DFT results

Crystal, Space group, System, Functional, Density of states within about 0.2 eV of the Fermi level [states/eV per atom]
MgV5Ru6, -, "(001) film, about 13 Å thick ({110} on the underlying cubic axes), with Os for the outermost Ru", rev-vdW-DF2, 0.857
Ta3Mo, P21/m, -, rev-vdW-DF2, 0.901